crystal, space group, case, theory, remark, defect formation energy [eV]
NaSr2Ta3O9, P-3m1, "neutral Na-on-Sr antisite, 30-atom cell, from the pure elements", BEEF-vdW, doubtful: it includes the strain energy of another functional's geometry, 0.9
tetragonal ordered W₀.₁₂₅Mo₀.₈₇₅, "P4/mmm, no. 123", "neutral antisite Mo on the W sublattice, 32-atom host supercell, W-rich regime", HSE, doubtful: it includes the strain energy of another functional's geometry, 0.0